{"compound": "otherwise clean GaN(10-10), strained by −3.0% in its plane", "system": "reaction NH3(g) + CH3* → NH2* + CH4(g) (exchange with a surface group; the molecule's H atom bonds to the surface group's C atom, and the rest of the molecule stays on the surface) at a surface Ga atom, a neighbouring N bears H, 1.24 nm² cell", "method": "r2SCAN+rVV10", "zero-point vibrational energy (ZPVE) correction to the barrier height, measured from the adsorbed state [eV]": -0.14, "zero-point correction to E_TS, with the separated reactants as the zero of energy [eV]": -0.02, "ZPE correction to the adsorption energy of the unreacted adsorbed state [eV]": 0.12, "zero-point correction to ΔE_rxn, from the separated reactants to the separated products [eV]": 0.04}
{"compound": "formation of Mo(BCl2O)ClF4 from MoOF4 and BCl3 via gas-phase addition", "method": "PW6B95-D3(BJ)//ωB97X-D3(BJ)", "remark": "not checked against measurements", "ΔH_TS (298 K, singlet, step 1 of 2, vs. separated reactants) [kJ/mol]": 62.6}
{"compound": "the gas-phase dissociation SeCl(NHMe)⁻ (in loosely held pieces) → Se(NHMe) + Cl⁻", "method": "ωB97M-V//ωB97X-D3(BJ)", "remark": "not checked against measurements", "dissociation energy D_0 [eV]": 0.82}
{"compound": "4H-carborundum", "system": "Ga-on-Si substitution (Ga_{Si}), lowest-energy configuration for each charge state", "method": "DD-r2SCAN", "remark": "not checked against measurements", "relaxation volume ΔV_rel of the 0 charge state [Å3]": 4.3, "strain derivative of the formation energy in charge state 0 under tensile biaxial strain in the (001) plane [meV/%]": -83, "dE_f/dε for uniaxial stress ∥ [100] (ε > 0 in tension, q = 0, min. over orientations) [meV/%]": -78, "rate of change of the formation energy with uniaxial-stress tensile strain along [100], q = 0, highest value over orientations [meV/%]": -11}
{"compound": "single Mo adatom on the Co(0001) surface whose outermost layer is one-quarter Zr", "method": "r2SCAN+rVV10", "remark": "this method missed its lab check on metal adatoms; functionals disagree on its spin; the added element's arrangement is assumed", "E_ad, free-atom reference (negative for exothermic adsorption) [eV]": -4.037}
{"compound": "Ta(NtBu)(NEt2)3 adsorbed on β-Si3N4(0001) with 6.0 OH and 6.0 NH per nm²", "system": "coverage 0.67 per nm², reacted: TaC16H40N4 (with H from the surface, unbound)", "method": "rev-vdW-DF2//r2SCAN+rVV10", "remark": "not checked against measurements; the surface is metastable, as it has a lower form; other products may be lower", "reactive chemisorption energy, gas-phase reference (negative = exothermic) [eV]": -1.31}
{"compound": "amorphous InGaZnO4 (cooled at 3 K/ps)", "system": "O atom (bonded to 1 In and 2 Ga; 3.95 Å from the defect) at interstitial H (charge +1; as a hydroxyl; nearest metals Ga at 2.4 Å, In at 2.6 Å, Zn at 2.7 Å, Zn at 2.7 Å and Ga at 2.9 Å)", "method": "LAK on r2SCAN geometries", "remark": "such values missed their lab check; a learned potential made the glass", "¹⁷O quadrupole coupling C_Q (eQV_zz/h) [MHz]": 5.40}
{"compound": "amorphous Al2O3 with a surface OH density of 7.2 nm⁻²", "system": "surface Al atom (bonded to 4 O, and to Cl of the adsorbate; 1.5 Å below the adsorbate-free surface's top heavy atom) beside reacted SiHCl3 (split into Cl2H2OSi (with OH from the slab, with no bond to the surface) and Cl (on Al)), coverage 0.90 × 10¹⁴ cm⁻²", "method": "r2SCAN on r2SCAN+rVV10 geometries", "remark": "one small patch, and a learned potential made the glass; the surface is metastable, as it has a lower form; other products may be lower", "ground-state QTAIM charge of Al [e]": 2.48, "final-state Bader charge of Al, including the core-hole charge [e]": 2.87}
{"compound": "OH-terminated amorphous SiO2 (4.1 OH nm⁻²)", "system": "reaction O-H* + Ti(NMe2)4 → O-Ti(NMe2)3* + HNMe2 (Ti(NMe2)4 = tetrakis(dimethylamido)titanium), supercell area 1.45 nm², p_gas = 10 Pa", "method": "transition-state theory on rev-vdW-DF2//r2SCAN+rVV10", "remark": "this method missed its lab check on sticking probabilities; a higher saddle may lie on the way; an unconfirmed saddle; one patch of a glass that a learned potential made; the saddle may be that of another motion; the slab has a lower form; with estimated vibrations", "log10 of the first-order rate constant for reaction of the adsorbed species, in s⁻¹, at 250 °C": 9.8, "log10 of the back-reaction rate constant in s⁻¹ at 250 °C": 11.2, "log10 of the reaction probability per surface collision at 250 °C": -0.4}
{"compound": "gaseous AlFI2", "system": "name: fluorodiiodoaluminium", "method": "ωB97M-V without VV10//ωB97X-D3(BJ)", "permanent dipole moment [D]": 0.98}
{"compound": "elementary step MoOCl4* → MoOCl3* + Cl* on O-covered Mo(110) with 10.7 preadsorbed O atoms per nm²", "system": "surface cell area 1.12 nm²", "method": "optB88-vdW//rev-vdW-DF2", "remark": "the same calculation in rev-vdW-DF2 missed its lab check on clean surfaces' barriers; the layer has a lower arrangement that the search missed; the barrier may be far too high, as the path may not begin at the reactant's lowest pose; the layer rearranges into a higher form than its reference, and a lower one may exist; a lower path, on which other bonds change too, may exist", "saddle-point energy with respect to the gaseous reactant [eV]": -2.42}
{"compound": "H interstitial near the amorphous HfO2/amorphous SiO2 interface", "system": "0.4 Å deep in the amorphous SiO2 measured from interface #2, number of bonds: 1 to O for charge +1 e, 1 to Si for charge -1 e", "method": "TASK", "remark": "one site in one model; a metastable level in HSE06; the H stays a proton, with its electrons on the stack's own atoms; the same calculation in HSE06 missed its lab check", "(+1/0) charge transition level above the VBM of amorphous HfO2 [eV]": 4.47}
{"compound": "amorphous HfO2 with 6.7 OH per nm², then modified (OH replaced by F: 0.8 per nm²)", "system": "recoil ejection of HfF from the surface, 15.4 eV of recoil energy imparted along the outward normal to the entire HfF moiety, attached via 6 Hf–O bonds with its Hf lying 1.67 Å beneath the topmost atom, 1.19 nm² simulation cell, 0 K, single run", "method": "r2SCAN molecular dynamics", "remark": "may be off, as the trajectory didn't conserve energy well; the fragment may still share charge with the slab where its flight was stopped; a learned potential made the glass", "magnetic moment summed over the atomic spheres of the HfF at 137.63 fs [μB]": 0.00, "magnetic moment summed over the atomic spheres of the HfF at 170.62 fs [μB]": 0.00, "magnetic moment summed over the atomic spheres of the HfF at 200.13 fs [μB]": 0.00, "magnetic moment summed over the atomic spheres of the HfF at 228.26 fs [μB]": 0.00, "magnetic moment summed over the atomic spheres of the HfF at 258.12 fs [μB]": 0.00}
{"compound": "cyclo[CH2CH2CH2CHCHCH] adsorbed on Ru(10-11)", "method": "rev-vdW-DF2", "smallest bond length between C of the adsorbate and Ru of the surface [Å]": 2.17, "smallest bond length between H of the adsorbate and Ru of the surface [Å]": 1.84, "longest C–C bond in the adsorbed species [Å]": 1.53, "length of the C–H bond in the adsorbed state [Å]": 1.22}
{"compound": "bcc W(100) with one adsorbed C atom per cell", "system": "161 Å² surface cell", "method": "PBEsol + Boltzmann transport", "remark": "the same calculation in r2SCAN missed its lab check; the bare face reconstructs in this cell", "degree of diffuse electron scattering, 1 - p (0 when purely specular)": 0.667, "slope of film resistivity versus inverse thickness per surface, thick-film limit [μΩ cm nm]": 11.54, "diffuse electron scattering cross section per defect [Å²]": 30.1, "added resistivity × thickness versus the clean surface, scaled to one defect per nm² [μΩ cm nm]": 5.20}
{"compound": "perovskite BaSnO3", "system": "(110) film at +2% biaxial strain, space group Ibam", "method": "GGA-PBEsol", "remark": "not checked against measurements; its symmetry isn't settled", "strain energy referenced to the fully relaxed, stress-free cell [meV per formula unit]": 47.4, "mean in-plane stress (positive for tension) [GPa]": 5.3}
{"compound": "H2S on 1 ML OH-capped Si(111) (one OH atop each top Si)", "system": "non-dissociative adsorption, θ = 0.87 nm⁻²", "method": "RPBE-D3//r2SCAN+rVV10", "remark": "not checked against measurements; an idealized termination", "energy of adsorption, negative when adsorption is favorable [eV]": -0.41}
{"compound": "CH3C(CH)O* dissociation to CH3C(C)O* + H* at the (111) surface of rhodium", "method": "harmonic transition-state theory on RPBE//rev-vdW-DF2", "lg(k_fwd/s⁻¹) at 200 °C": 6.5, "lg(k_fwd/s⁻¹) at 300 °C": 7.6, "lg(k_fwd/s⁻¹) at 400 °C": 8.5, "log10 of the backward rate constant in site⁻¹ s⁻¹ at 300 °C and unit coverages": 8.3}
{"compound": "hexagonal lanthanum sesquioxide", "space_group": "P-3m1", "system": "C-on-La substitution (C_{La}), charge +3, spin 1, about C1 symmetry, nucleus: O with 4 La at 2.34 to 2.43 Å, 6.4 Å from the atom with the most spin", "method": "DD-PBE0 on HSE06 geometries", "remark": "a lower, rearranged state exists; not fully relaxed", "isotropic hyperfine interaction with the oxygen-17 nucleus [MHz]": -2.32, "anisotropic ¹⁷O hyperfine coupling constant b (A∥ = a + 2b) [MHz]": -3.04, "electric quadrupole interaction constant eQV_zz/h of O-17 [MHz]": -0.72, "Voronoi atomic spin population ρ [electrons]": 0.033}
{"compound": "gas-phase reaction Hf(NMe2)4 → HfH(NMe2)3 + MeN=CH2", "method": "ωB97M(2)//PBE0-D3(BJ)", "remark": "not checked against measurements", "ΔrH(298 K) [kJ/mol]": 190.0}
{"compound": "the gas-phase dissociative ionization e⁻ + GeCl3(NHMe) → GeCl3⁺ + NHMe + 2 e⁻", "method": "PBE0-D3(BJ)//ωB97X-D3(BJ)", "remark": "not checked against measurements", "thermochemical threshold at 0 K [eV]": 11.68}
{"compound": "w-AlN(0001) capacitor (Mo(110) electrodes, shorted, V = 0)", "system": "10 cation layers thick, bcc Mo strained to match the film, abrupt interfaces, single domain", "method": "TASK on r2SCAN+rVV10 geometries", "remark": "the same calculation in r2SCAN+rVV10 missed its lab check; includes any change in the interface's bonding", "ΔΦ_B for electrons (P away from electrode − P toward electrode) [eV]": -0.69}
{"compound": "gas-phase reaction WCl5(OEt) → WCl5 + OEt", "method": "a collision-limit estimate on r2SCAN-D4//PBE0-D3(BJ)", "remark": "not checked against measurements; spin-orbit coupling is treated only roughly", "upper limit of log10 k∞ (k∞ in s⁻¹) at 200 °C": -11.2, "upper limit of log10 k∞ (k∞ in s⁻¹) at 300 °C": -5.8, "upper limit of log10 k∞ (k∞ in s⁻¹) at 400 °C": -1.9}
{"compound": "gaseous SnCl4(PMe3)", "system": "name: tetrachloro(trimethylphosphine)tin", "method": "ωB97M-V//ωB97X-D3(BJ)", "Cl 3p component of the MO emptied upon vertical ionization [%]": 43, "P 3p component of the MO emptied upon vertical ionization [%]": 34, "C 2p component of the MO emptied upon vertical ionization [%]": 7, "H 1s component of the MO emptied upon vertical ionization [%]": 6, "P 3s component of the MO emptied upon vertical ionization [%]": 6, "r.m.s. radius of the orbital that loses an electron on vertical ionisation [Å]": 2.4}